Computed values

* film of BeCu on β-Ga$_{2}$O$_{3}$($\bar{2}$01): DFT-r2SCAN interface energy E$_{int}$ -3.18 J m⁻²
* film of VPt on SiGe(001): r2SCAN with HSE06 band edges (remark: this method failed its lab check) Schottky barrier Φ$_{n}$ 0.78 eV, Schottky barrier Φ$_{p}$ 0.26 eV